Calculated properties

When an As dopant on a Se site (As_Se) in InGa₃Te₃Se (P3m1) (1/4 substitution) is calculated with r²SCAN+D3(BJ), the lattice constant a is 4.076 Å, the lattice constant c is 16.71 Å, the mean distance from the doped site to its 3 nearest neighbours is 2.590 Å and the change in volume per atom is -1.077 %. We ran HSE06 on MgCd₅S₂Se₄ (R3) and found that its lattice constant a is 7.387 Å and its lattice constant c is 20.81 Å.